Q³ α-cristobalite SiO2(101) surface (4.9 SiOH nm⁻²), band of the O-H stretch of weakly hydrogen-bonded OH bonded to Si (the higher in wavenumber of 2 such; 2 modes per cell) at the reacting site before the step O-H* + Mo(NtBu)2(NMe2)2 → O-Mo(NtBu)2(NMe2)* + HNMe2, cell area 1.6 nm² by PBEsol -> mean bond distance of the stretching bonds 0.979 Å